Simulation summary

Compound	Symmetry	Functional	Result
Na2NbSbO6	No. 148	DFT (r2SCAN)	G 43 GPa; Young's modulus 111 GPa
Cs3Bi2(PO4)3	No. 15	DFT (r2SCAN)	G 22 GPa; Young's modulus 54 GPa
V-Ni-Cu-Zn compound V3Ni9Cu3Zn	No. 11	DFT (r2SCAN)	theoretical band-gap energy 0.0 eV
nickel indium tin sulfide Ni3InSnS2	No. 166	DFT (r2SCAN)	bulk modulus B 81 GPa